Computed values

Within DFT-r2SCAN, Y5Ag4Al [P4/mmm] is found to have an interband part of Im ε(ω) at a photon energy of 3 eV of 8.1 and an interband part of Im ε(ω) at a photon energy of 5 eV of 4.5. Ca3Mg7Ag4 [C2/m] was studied in DFT-r2SCAN, where its interband part of Im ε(ω) at a photon energy of 0.5 eV equals 131, its interband part of Im ε(ω) at a photon energy of 0.75 eV equals 72, its interband part of Im ε(ω) at a photon energy of 1 eV equals 37, its interband part of Im ε(ω) at a photon energy of 1.25 eV equals 19, its interband part of Im ε(ω) at a photon energy of 1.5 eV equals 13 and its interband part of Im ε(ω) at a photon energy of 2 eV equals 6.0. Y2RhIr3Si4 [P-4m2] was studied in DFT-r2SCAN, where its interband part of Im ε(ω) at a photon energy of 3 eV equals 11 and its interband part of Im ε(ω) at a photon energy of 5 eV equals 9.1. YbPdGe2 [Immm] was studied in DFT-r2SCAN, where its interband part of Im ε(ω) at a photon energy of 3 eV equals 11 and its interband part of Im ε(ω) at a photon energy of 5 eV equals 8.6. Within DFT-r2SCAN, CaNi3Ge2 [P6_3/mmc] is found to have an interband part of Im ε(ω) at a photon energy of 0.5 eV of 31, an interband part of Im ε(ω) at a photon energy of 0.75 eV of 16, an interband part of Im ε(ω) at a photon energy of 1 eV of 16, an interband part of Im ε(ω) at a photon energy of 1.25 eV of 14, an interband part of Im ε(ω) at a photon energy of 1.5 eV of 13 and an interband part of Im ε(ω) at a photon energy of 2 eV of 11. Within DFT-r2SCAN, CoNi2CuN [P4/mmm] is found to have an interband part of Im ε(ω) at a photon energy of 3 eV of 8.7 and an interband part of Im ε(ω) at a photon energy of 5 eV of 9.5. IrPdGe2 [Pmc2_1] was studied in DFT-r2SCAN, where its interband part of Im ε(ω) at a photon energy of 0.5 eV equals 17, its interband part of Im ε(ω) at a photon energy of 0.75 eV equals 25, its interband part of Im ε(ω) at a photon energy of 1 eV equals 22, its interband part of Im ε(ω) at a photon energy of 1.25 eV equals 22, its interband part of Im ε(ω) at a photon energy of 1.5 eV equals 27 and its interband part of Im ε(ω) at a photon energy of 2 eV equals 19. Within DFT-r2SCAN, Fe4CuZn4 [I4/mmm] is found to have an interband part of Im ε(ω) at a photon energy of 3 eV of 11 and an interband part of Im ε(ω) at a photon energy of 5 eV of 8.5. Ba2ZnBi5 [I4mm] was studied in r2SCAN+rVV10, where its interband part of Im ε(ω) at a photon energy of 3 eV equals 8.3 and its interband part of Im ε(ω) at a photon energy of 5 eV equals 5.3. Ca6Rh2Pt [Immm] was studied in DFT-r2SCAN, where its interband part of Im ε(ω) at a photon energy of 0.5 eV equals 50, its interband part of Im ε(ω) at a photon energy of 0.75 eV equals 41, its interband part of Im ε(ω) at a photon energy of 1 eV equals 34, its interband part of Im ε(ω) at a photon energy of 1.25 eV equals 22, its interband part of Im ε(ω) at a photon energy of 1.5 eV equals 18 and its interband part of Im ε(ω) at a photon energy of 2 eV equals 13. Bi2InO6 [P321] was studied in DFT-r2SCAN, where its interband part of Im ε(ω) at a photon energy of 3 eV equals 3.6 and its interband part of Im ε(ω) at a photon energy of 5 eV equals 3.4. Within DFT-r2SCAN, La2Ni4SnGe3 [P-4m2] is found to have an interband part of Im ε(ω) at a photon energy of 3 eV of 10 and an interband part of Im ε(ω) at a photon energy of 5 eV of 8.9.